{"formula": "Si(100)-(2×1):Cl with one Cl per dimer Si atom", "case": "one impact of a neutral 15 eV Ar atom, incident along the normal, aimed at a point 0.1 Å from the highest Si atom, on a line that passes 0.75 Å from Cl 1.9 Å above the top and 0.10 Å from Si at the top, slab at 0 K", "xc": "PBEsol on r²SCAN geometries", "remark": "not checked against measurements; one trajectory, not a mean", "lasting change in total energy on going from the undisturbed target and free incident particle to the relaxed target plus any departed particles at rest [eV]": 3.90}